crystal & symmetry & case & method & remark & Voronoi spin population of the atom [electrons] \\
\hline
HfO2 & Pca21 & C on O's site next to Y on Hf's site, charge 0, spin 1/2, on the O site with 4 Hf at a mean 2.18 Å, about C1 symmetry, nucleus: Y with 7 O at 2.16 to 3.00 Å and 1 C at 2.59 Å, part of the defect, 2.59 Å from the atom with the most spin & r²SCAN on HSE06 geometries & the electron may be partly the host's own & 0.025 \\
4H-SiC & P6$_{3}$mc & Re$_{\mathrm{Si}}$ defect, 4H polytype, charge 0, spin 1/2, on the hexagonal site of Si, about Cs symmetry, nucleus: Si with 4 C at 1.88 to 1.90 Å, 3.12 Å from the atom with the most spin, mean of 2 alike & PBEsol on HSE06 geometries & a mean over unlike nuclei or directions & 0.008 \\
ordered Hf$_{0.5}$Zr$_{0.5}$O$_{2}$ & Pc & Al$_{\mathrm{Hf}}$–F$_{\mathrm{O}}$ pair, polar orthorhombic phase, Hf and Zr in alternate (001) planes, charge -1, spin 1/2, on the O site with 2 Hf and 1 Zr at a mean 2.11 Å, about C1 symmetry, nucleus: Zr with 7 O at 2.04 to 2.30 Å, 3.55 Å from the atom with the most spin & r²SCAN on HSE06 geometries & - & 0.008 \\